Computed values

Crystal	Space group	Method	Distance to the next valence band [eV]
SrBiO2F	P2_1/m	DFT (r2SCAN)	0.68
CsTl2LaCl6	R3	r2SCAN+rVV10	0.36